DFT results

formula  symmetry  case  functional  result
AlTaO4  C2/m  -  hybrid DFT (HSE06)  calculated E_gap 5.75 eV
NiGaF5  C2221  -  r2SCAN+U  highest magnetic moment on any atom 1.75 μ_B; magnetic polarization J 0.00 T; energetic preference for ferromagnetism over the lowest-lying alternative ordering -8 meV per magnetic atom
Ta7B2  Cmmm  -  DFT (r2SCAN)  net magnetization 0.00 μ_B/atom
Co2RhSb3  Pmn2_1  -  r2SCAN+rVV10  formation energy from the elements -0.19 eV per atom
Rb3LiMn2ScF11  P4/nmm  -  r2SCAN+U  net magnetization 0.00 μ_B/atom
SnAs2Te4  R-3m  start: HSE06  G₀W₀@HSE06 with spin-orbit coupling  energy margin of the topological classification (G0W0) 0.46 eV; E_inv (G0W0, negative for inverted bands) 0.46 eV
zinc tin antimonide (ZnSnSb2)  Pmma  -  r2SCAN+rVV10  average volume per atom 31.1 Å^3/atom
NiPdO3  Cmmm  double counting: fixed, bands: r2scan, kelvin: 600  r2SCAN+DMFT at 600 K with a fixed double counting  share of the density of states projected onto magnetic ions at the poorer gap edge in dynamical mean-field theory (0 if there is no gap or a wide band sets it) 0.00 %
V3Se5  P-1  -  r2SCAN+rVV10  average volume per atom 20.1 Å^3/atom
BiAl2Se5  C2/c  -  r2SCAN+rVV10  formation energy from the elements -0.69 eV per atom
ThTi6N2  P2_12_12  no spin  DFT (r2SCAN)  formation energy from the elements -0.94 eV per atom
Mn2Fe8O5(PO4)5  C2/c  -  r2SCAN+U  net magnetization 0.00 μ_B/atom